BuNH2 adsorbed on dried amorphous SiO2, with strained, exposed Si and 1.4 free OH per nm², molecular adsorbate, areal density 0.69 nm⁻² / HSE06-D3//r²SCAN+rVV10 (remark: the same calculation in r2SCAN+rVV10 missed its lab check; one small patch, and a learned potential made the glass; the surface is metastable, as it has a lower form) / binding energy to the surface (negative if bound): -2.14 eV
CH3F adsorbed on Mo(111) / RPBE//rev-vdW-DF2 (remark: the same calculation in rev-vdW-DF2 missed its lab check) / ΔE_ads (negative for stable adsorption): -0.03 eV / formation energy referenced to gas-phase CH4, HF and H2: 1.18 eV
Ti(OMe)4 adsorbed on Si(100)-(2×1), with one OH and one H on each dimer, and every OH on the same side of the row, molecular adsorbate, areal density 0.85 nm⁻² / r²SCAN+rVV10 (remark: not checked against measurements; counts from the monomer, though the vapour can be largely dimers; at best metastable, as a reacted form is lower in r2SCAN+rVV10) / binding energy to the surface (negative if bound): -1.06 eV
hydroxylated α-Al2O3(0001) (15.3 bridging OH per nm²) with adsorbed C2F4, molecular adsorbate, areal density 0.73 nm⁻² / ωB97M-V//r²SCAN+rVV10 (remark: not checked against measurements) / binding energy to the surface (negative if bound): -0.47 eV
HCOOH adsorbed on the β-Si3N4(0001) surface bearing 6.0 F and 6.0 NH groups per nm², molecular adsorbate, areal density 0.67 nm⁻² / RPBE-D3//r²SCAN+rVV10 (remark: not checked against measurements) / binding energy to the surface (negative if bound): -0.46 eV
hydroxylated wurtzite ZnO(10-10) with 3.0 terminal OH, 3.0 bridging OH and 3.0 H2O per nm², with B2H6 adsorbed, molecular adsorbate, areal density 0.75 nm⁻² / rev-vdW-DF2//r²SCAN+rVV10 (remark: not checked against measurements; at best metastable, as a reacted form is lower in r2SCAN+rVV10) / binding energy to the surface (negative if bound): -0.28 eV
SiH3(NMe2) adsorbed on bare monoclinic HfO2(001), molecular adsorbate, areal density 0.95 nm⁻² / ωB97M-V//r²SCAN+rVV10 (remark: not checked against measurements; the surface is metastable, as it has a lower form; at best metastable, as a reacted form is lower in r2SCAN+rVV10; a bond of the surface opens) / binding energy to the surface (negative if bound): -2.04 eV
Si(OEt)4 adsorbed on Si0.5Ge0.5(100)-(2×1), with one H on each dimer atom, molecular adsorbate, areal density 0.82 nm⁻² / ωB97M-V//r²SCAN+rVV10 (remark: not checked against measurements; one random arrangement of the alloy) / binding energy to the surface (negative if bound): -0.72 eV
Al(acac)(CH3)2/Ru(10-11) adsorption complex, acac: acetylacetonate / rev-vdW-DF2 (remark: this method missed its lab check) / ΔE_ads (negative for stable adsorption): -3.06 eV / ΔE_form (ref. Al(s), CH4(g), H2O(g), H2(g)): 1.62 eV